| formula | symmetry | case | theory | remark | result |
|---|---|---|---|---|---|
| ferroelectric LiNbO3 | R3c | Cu on Nb's site | HSE | further charges may be stable | ε(+/2-) − E_v 1.70 eV; E_c − ε(+/2-) 3.42 eV; ε(2-/3-) − E_v 2.13 eV; E_c − ε(2-/3-) 2.99 eV; ε(3-/4-) − E_v 4.19 eV; E_c − ε(3-/4-) 0.93 eV |
| zinc-blende GaP | F-43m | phosphorus monovacancy | HSE | further charges may be stable | ε(2-/3-) − E_v 2.17 eV; E_c − ε(2-/3-) 0.09 eV |